{"compound": "clean Cu(111) + 4.6 F/nm²", "system": "recoil ejection of Cu from the surface, kick along the outward normal to the Cu atom, which has 9 Cu-Cu and 1 Cu-F bonds to the surface and lies 1.45 Å below the highest atom, 0.66 nm² cell at 0 K, one trajectory after a recoil of 5.57 eV", "method": "r2SCAN molecular dynamics", "remark": "may be off, as the trajectory didn't conserve energy well", "Cu height change z(14.14 fs) − z(0) [Å]": 0.57, "Cu height change z(26.02 fs) − z(0) [Å]": 1.01, "Cu height change z(41.41 fs) − z(0) [Å]": 1.54, "Cu height change z(58.52 fs) − z(0) [Å]": 2.06, "Cu height change z(77.91 fs) − z(0) [Å]": 2.57, "Cu height change z(100.79 fs) − z(0) [Å]": 3.05}